Computed values

Formula & System & Functional & Remark & Result \\
\hline
HfO2 & struck O lattice atom, monoclinic baddeleyite, a < b < c, β = 99°, PKA coordinated by 4 Hf, 192-atom supercell at 0 K, recoil direction about 3° from [100] and 61° from the direction to a bonded neighbor, impact parameter 1.1 Å to the O atom 2.8 Å ahead & r²SCAN molecular dynamics & this method missed its lab check in oxides; from the kinematics of one head-on collision with a free atom & minimum incident Xe ion energy to transfer the threshold displacement energy (any surviving defect) 106 eV; electron beam energy threshold for any lasting displacement damage 242 keV \\
wurtzite ZnO doped with Sn (2.08% of cation sites), charge-compensated by cation vacancies (2.08% of cation sites) & zero stress, one Zn46SnO48 SQS supercell, coherent switching path through the planar layered-hexagonal structure & r2SCAN & not checked against measurements & ΔE_sw (switching barrier) 86.8 meV per formula unit; reaction energy of polarization switching, E_final − E_initial, without dopant rearrangement 0.0 meV per formula unit; half of the polarisation reversal 2P_s along the c-axis 80.2 μC/cm² \\